Calculated properties

K2Ba3Hf2O5ClF5 [P4/nmm], (001) surface, against: CdTe | band alignment (HSE06, as a correction to r²SCAN) | conduction-band discontinuity ΔE_C with respect to CdTe (HSE06 hybrid functional) 3.49 eV | HSE06 hole injection barrier from CdTe 0.09 eV | HSE06 min(CBO, VBO) vs. CdTe 0.09 eV
CaF6Sn (01-12) surface [R-3, rhombohedral], against: CdTe | band alignment (HSE06, as a correction to r²SCAN) | conduction-band discontinuity ΔE_C with respect to CdTe (HSE06 hybrid functional) 0.54 eV | HSE06 hole injection barrier from CdTe 6.09 eV | HSE06 min(CBO, VBO) vs. CdTe 0.54 eV
wurtzite MgTe (10-10) surface, atoms: as cut, against: CdTe | band alignment (HSE06, as a correction to r²SCAN+rVV10) | conduction-band discontinuity ΔE_C with respect to CdTe (HSE06 hybrid functional) 2.05 eV | HSE06 hole injection barrier from CdTe -0.27 eV | HSE06 min(CBO, VBO) vs. CdTe -0.27 eV